At the r2SCANh level, Ag5Cu3S4 in Pmm2 shows a magnetization M of 0.00 μB per atom.
According to r2SCAN+U, orthorhombic dicalcium ferrite in Cmce, No. 64 has a magnetization M of 0.00 μB per atom.
According to PBE, monoclinic Cs6InSb3 in P2_1/m, No. 11 has a magnetization M of 0.00 μB per atom.
At the r2SCAN level, Rh2Cu5 in R-3m shows a magnetization M of 0.00 μB per atom.
According to PBE, orthorhombic NbWB in Cmcm, No. 63 has a magnetization M of 0.00 μB per atom.
According to r2SCAN, Mn3As in Pm-3n has a magnetization M of 0.85 μB per atom.
At the r2SCAN level, Mo3NiC4 in Immm shows a magnetization M of 0.00 μB per atom.
According to r2SCAN+U, Ni2MoO5 in I41/amd has a magnetization M of 0.00 μB per atom.